Calculated properties

DFT (r2SCAN) run on amorphous In-Ga oxide (In:Ga = 1:5), O atom (bonded to 2 In and 2 Ga; 3.35 Å from the defect) at an O vacancy holding one H (charge -1; as H on metal; the missing O was bonded to 1 In and 2 Ga; nearest metals Ga at 1.7 Å, In at 1.8 Å, Ga at 2.2 Å, Ga at 3.2 Å and Ga at 3.3 Å) (remark: not checked against measurements; a learned potential made the glass; metals trap two of the electrons, and in HSE06 such forms are almost never as stable as charge +1; without the cell's charged background, about 0.2 eV higher per unit of positive charge; with the core hole its sign may differ) finished: initial-state O 1s binding energy relative to the average for oxygen in the defect-free film = 0.12 eV, initial-state O 1s core-level binding energy shift relative to the same atom in the defect-free structure = -0.32 eV